formula; symmetry; system; method; remark; result
α-quartz SiO2; -; tin–fluorine complex (Sn_Si–F_O), charge 0, spin 1/2, about C1 symmetry, nucleus: O with 2 Si at 1.62 to 1.63 Å, 2.75 Å from the atom with the most spin; PBEsol on HSE06 geometries; -; "isotropic ¹⁷O hyperfine coupling a -68.2 MHz; axial ¹⁷O hyperfine coupling b (A∥ = a + 2b) -9.50 MHz; quadrupole coupling eQVzz/h of ¹⁷O -4.99 MHz; net spin on the atom (in its Voronoi cell) 0.087 electrons"
monoclinic HfO2; P21/c; F on O's site next to interstitial F, charge +1, spin 1/2, on the O site with 3 Hf at a mean 2.08 Å, about C1 symmetry, nucleus: O with 1 F at 2.13 Å, 3 Hf at 2.16 to 2.22 Å and 1 O at 2.22 Å, with the most spin; r²SCAN on HSE06 geometries; "a lower, rearranged state exists; in a test radical the isotropic part was over 25% off the all-electron value"; "isotropic ¹⁷O hyperfine coupling a -104 MHz; axial ¹⁷O hyperfine coupling b (A∥ = a + 2b) -108 MHz"